Computed values

We ran PBE+D4 on Al2Se3 (R3) (+0.75% biaxial strain in the (0001) plane) and found that its electron effective mass m* is 0.18 m0.
When kyawthuite (BiSbO4) (C2/c) (+3.6% shear strain between [010] and [001]) is calculated with PBEsol+D3(BJ), the electron effective mass m* is 0.72 m0.